Simulation summary

| crystal | space group | functional | V/N [Å^3/atom] |
|---|---|---|---|
| tetragonal BeB$_{2}$O$_{4}$ | I$\bar{4}$ | r²SCAN | 6.9 |
| tetragonal Tl$_{2}$CaThTe$_{4}$ | I$\bar{4}$2m | r²SCAN+rVV10 | 33.6 |
| Y2ZnSe4 | Fd-3m | HSE06+D3 | 25.8 |
| monoclinic Pb$_{3}$H$_{2}$S$_{3}$Br$_{2}$ | Cm | r²SCAN+rVV10 | 25.9 |
| orthorhombic Cs$_{2}$TaO$_{2}$N | Cmcm | HSEsol | 20.6 |
| rhombohedral Li$_{3}$Co$_{5}$O$_{8}$ | R$\bar{3}$m | r²SCAN+U | 8.6 |
| tetragonal Fe$_{2}$TaTe$_{4}$ | I$\bar{4}$2m | r²SCAN | 31.5 |
| tetragonal Ti$_{2}$Ni$_{2}$Sn | P4$_{2}$/mnm | r²SCAN | 14.7 |
| Heusler Fe$_{2}$CrSi | - | PBE | 10.9 |
| tetragonal Mn$_{16}$Ge$_{9}$ | I4/mmm | r²SCAN | 17.4 |
| Ba2PtTe2 | Ibam | PBE | 36.0 |
| ScSiB | Imma | r²SCAN | 12.9 |